Computed values

RPBE predicts that Ga diffusion along the Σ3 (111)[1-10] symmetric tilt grain boundary in fcc Cu (remark: the same calculation in r2SCAN missed its lab check) has a substitutional Ga energy relative to the most stable Ga site there of 0.00 eV and a substitutional gallium–copper vacancy pair energy relative to the most stable gallium state there of 0.89 eV.